{"compound": "compacted SiO2 glass", "system": "one triplet O2 molecule, at one cell's bottleneck, in a ring of 7 Si and 7 O atoms, centred 1.87 Å from the nearest atom of the undisturbed glass, closest contact O to O 2.36 Å", "method": "rev-vdW-DF2 on r2SCAN+rVV10 geometries", "remark": "not checked against measurements; the glass is a bond-switching model; the search can miss sites where the gas takes an electron or reacts", "permeation energy barrier ΔE_perm (top of the easiest pathway through the glass, with the free gas as zero) [eV]": 2.01, "diffusion barrier (highest point on the lowest-barrier path through the glass, relative to the lowest-energy site) [eV]": 1.79}
{"compound": "gaseous SeCl(SH)⁺", "system": "doublet, cation of: chloro(sulfanyl)selenium", "method": "ωB97X-D3(BJ)", "Se Hirshfeld charge [e]": 0.50, "Cl Hirshfeld charge [e]": 0.14, "Hirshfeld charge on the SH ligand [e]": 0.36, "spin population (Hirshfeld) of the selenium atom": 0.56, "spin population (Hirshfeld) of the chlorine atom": 0.10, "Hirshfeld spin population on the sulfanyl ligand": 0.34}
{"compound": "bare W(110) surface", "system": "reaction MoCl5 → MoCl4* + Cl* at a full inhibitor layer of 1-hexene (bound by BuCHCH2 → C6H11* + ½ H2; 3.4 per nm²), less one molecule per cell,, 1.48 nm² cell", "method": "rev-vdW-DF2//r2SCAN+rVV10", "remark": "not checked against measurements; the inhibitors move aside, over an unknown barrier", "reaction energy to the adsorbed products, relative to the separated reactants [eV]": -2.42}
{"compound": "P-doped wurtzite Al0.67Sc0.33N (4.17% anion substitution)", "system": "stress-free, one quasi-random Al32Sc16P2N46 cell", "method": "r2SCAN+rVV10", "ε⊥^S (static, E ⊥ c)": 9.86, "static relative permittivity εr along c at constant strain": 12.92}